At the r2SCAN+rVV10 level, a surface Rh atom (bonded to 9 Rh, and to C of the adsorbate; 0.1 Å above the adsorbate-free surface's top heavy atom) beside the adsorbed product of the step SiMe3* → SiMe2* + Me* (earlier: SiMe3(NMe2) dissociates at its bond to NMe2) on adsorbate-free Rh(111) (surface coverage 1.01 nm⁻²) (remark: the product may have lower forms) shows a shortest bond length Rh-Rh of 2.66 Å, a longest bond length Rh-Rh of 2.77 Å and a bond length Rh-C (to the adsorbate) of 2.07 Å.